Simulation summary

formula, case, functional, remark, "standard Gibbs energy change (ΔG°, 25 °C) [kJ/mol]"
"aqueous conversion of [Hf(HO2)2(OH)2(H2O)2] (distorted pentagonal bipyramidal, singlet, ligand bound by 2 O and 1 OH, protonated at O and coordinated O) to [Hf(HO2)2(OH)2(H2O)] (pentagonal bipyramidal, singlet, ligand bound by 2 O and 2 OH, protonated at coordinated O ×2)", "balanced by liquid water; ligand, in any protonation state: peroxide", PBE0-D3(BJ)/SMD//B3LYP-D4 with no outer waters, not checked against measurements, -7.2
"the aqueous conversion of [Co(H3SiO4)2(H2O)4] (octahedral, quartet, ligand bound by 2 O, protonated at O ×6) to [Co(H3SiO4)2(H2O)3] (trigonal bipyramidal, quartet, ligand bound by 2 O, protonated at O ×6)", "balanced by liquid water; ligand, in any protonation state: silicate", r²SCAN-D4/SMD//B3LYP-D4 with no outer waters, not checked against measurements, 2.6
"aqueous conversion of [Ru(S2O3)(H2O)5]⁺ (octahedral, doublet, ligand bound by 1 S) to [Ru(S2O3)(H2O)4]⁺ (octahedral, doublet, ligand bound by 1 S and 1 sulfuryl O)", "balanced by liquid water; ligand, in any protonation state: thiosulfate", LC-ωPBE-D3(BJ)/SMD//B3LYP-D4 with no outer waters, not checked against measurements, 4.2
"aqueous conversion of [Pb(C2H4O7P2)(H2O)]²⁻ (distorted pyramidal, with the ion at the apex, singlet, ligand bound by 3 phosphoryl O, protonated at alcohol O) to [Pb(C2H4O7P2)(H2O)2]²⁻ (seesaw, singlet, ligand bound by 2 phosphoryl O, protonated at alcohol O)", "balanced by liquid water; ligand, in any protonation state: 1-hydroxyethane-1,1-diphosphonate", r²SCAN-D4/SMD//B3LYP-D4 with no outer waters, not checked against measurements, 6.5